Formula & Symmetry & Case & Theory & Remark & Result \\
\hline
tungsten molybdenum nitride WMoN2 & P3m1 & under biaxial strain of +2% in the (0001) plane & PET-OMat-S (machine-learned potential) & - & ΔE vs. the undeformed cell 17.88 meV per atom; mean biaxial stress (tension positive) 13.46 GPa \\
CdFeOS & R3m & under uniaxial strain of -0.5% in the [0001] direction & PET-OMat-S (machine-learned potential) & doubtful: it relaxed to a cell whose proportions differ from the given one's by over 8% & ΔE vs. the undeformed cell 0.167 meV per atom; uniaxial normal stress (compression negative) -0.643 GPa \\
Au3Cu3Sn2 & Amm2 & +1.5% uniaxial strain along [100] & PET-OMat-S (machine-learned potential) & - & ΔE vs. the undeformed cell 0.439 meV per atom; uniaxial normal stress (compression negative) 0.548 GPa \\
FePt2Ni9 intermetallic & P4/mmm & under uniaxial strain of +1% in the [001] direction & PET-OMat-S (machine-learned potential) & - & ΔE vs. the undeformed cell 0.581 meV per atom; uniaxial normal stress (compression negative) 1.597 GPa \\
actinium dihydride & Fm-3m & [111] axis strained by -2.25%, remaining dimensions unchanged & SevenNet-l3i5 (machine-learned potential) & - & ΔE vs. the undeformed cell 1.425 meV per atom; uniaxial normal stress (compression negative) -1.349 GPa \\
tantalum niobium carbide TaNbC2 & P-6 & under biaxial strain of -2.4% in the (0001) plane & CHGNet 0.3.0 (machine-learned potential) & - & ΔE vs. the undeformed cell 19.85 meV per atom; mean biaxial stress (tension positive) -10.22 GPa \\
Co3Pt2Si10 & I4/mmm & -1.5% biaxial strain in the (100) plane, other dimensions held & PET-OMat-S (machine-learned potential) & - & ΔE vs. the undeformed cell 6.661 meV per atom; mean biaxial stress (tension positive) -5.383 GPa \\
GaAl4P5 & R3m & +3% biaxial strain in the (0001) plane, other dimensions held & PET-OMat-S (machine-learned potential) & - & ΔE vs. the undeformed cell 22.24 meV per atom; mean biaxial stress (tension positive) 5.320 GPa \\
cubic perovskite strontium titanium oxide & - & under uniaxial strain of -1.2% in the [111] direction & SevenNet-0 (machine-learned potential) & - & ΔE vs. the undeformed cell 1.364 meV per atom; uniaxial normal stress (compression negative) -2.977 GPa \\
indium gallium oxide InGaO3 & Cm & under biaxial strain of -0.8% in the (010) plane & PET-MAD-S 1.6 (machine-learned potential) & - & ΔE vs. the undeformed cell 1.314 meV per atom; mean biaxial stress (tension positive) -2.171 GPa \\
calcium copper iron oxide Ca2CuFeO4 & P4/mmm & under biaxial strain of +2.4% in the (001) plane & rigid-ion Morse (force field) & doubtful: it relaxed to a cell whose proportions differ from the given one's by over 8% & ΔE vs. the undeformed cell 19.37 meV per atom; mean biaxial stress (tension positive) 10.87 GPa \\
K2Na2OI2 & I4/mmm & +1.2% biaxial strain in the (001) plane & PET-OMAD-S+D3(BJ) (machine-learned potential) & - & ΔE vs. the undeformed cell 0.955 meV per atom; mean biaxial stress (tension positive) 0.438 GPa \\
RuSbAs & Pmn2_1 & under biaxial strain of -2% in the (010) plane & PET-OMat-S (machine-learned potential) & - & ΔE vs. the undeformed cell 13.55 meV per atom; mean biaxial stress (tension positive) -5.747 GPa \\
theta-TaN & P-6m2 & +2.4% biaxial strain in the (0001) plane & MACE-MPA-0 (machine-learned potential) & - & ΔE vs. the undeformed cell 32.52 meV per atom; mean biaxial stress (tension positive) 19.75 GPa \\
Al4TeSe2S & - & ultrathin sheet, both in-plane lattice constants changed by +3% & PBE+D3(BJ) & - & ΔE vs. the undeformed cell 14.85 meV per atom; average in-plane stress (tensile positive) 2.384 N/m \\
WMoO6 & P4cc & -2.4% biaxial strain in the (001) plane & MACE-MPA-0 (machine-learned potential) & - & ΔE vs. the undeformed cell 8.444 meV per atom; mean biaxial stress (tension positive) -4.087 GPa \\